DFT results

When the reactant complex of the gas-phase protolysis TaH3Cp2 + HI → TaH3CpI + CpH (singlet) is calculated with ωB97X-D3(BJ), the length of the Ta–C bond that is cleaved in the reaction is 2.38 Å, the Ta–C Mayer BO (bond cleaved in the reaction) is 2.06, the length of the H–I bond that is cleaved in the reaction is 1.67 Å, the H–I Mayer BO (bond cleaved in the reaction) is 0.79, the Ta–I distance (bond formed in the reaction) is 4.30 Å and the MBO of the Ta–I bond that forms in the reaction is 0.10.